First-principles data

compound, system, functional, backward pull on the Ni atom 13.68 fs into the trajectory [eV/Å], backward pull on the Ni atom 25.4 fs into the trajectory [eV/Å], backward pull on the Ni atom 41.56 fs into the trajectory [eV/Å], backward pull on the Ni atom 60.96 fs into the trajectory [eV/Å], backward pull on the Ni atom 80.51 fs into the trajectory [eV/Å], backward pull on the Ni atom 109.64 fs into the trajectory [eV/Å]
bare Ni(110) slab, "recoil ejection of Ni from the surface, primary knock-on atom: outermost Ni with 7 Ni–Ni bonds to the surface, 5.728 eV along the outward normal, 0.68 nm² simulation cell, 0 K, one trajectory", r²SCAN molecular dynamics, 2.18, 2.24, 1.95, 1.45, 1.20, 0.76